DFT results

Within r2SCAN+rVV10, an Al atom (in C4H10AlO; bonded to O and C, and to Si of the surface) of the adsorbed product of the step Si-H* + AlMe2(OiPr) → Si-AlMe(OiPr)* + CH4 on Si0.5Ge0.5(100)-(2×1) slab whose dimer atoms each carry one H (adsorption density 0.82 nm⁻²) (remark: one random arrangement of the alloy; the product may have lower forms) is found to have a r(Al-O) of 1.69 Å, a r(Al-C) of 1.94 Å, an aluminum–silicon bond distance to the surface of 2.45 Å and a height above the topmost non-hydrogen atom of the adsorbate-free surface of 2.2 Å.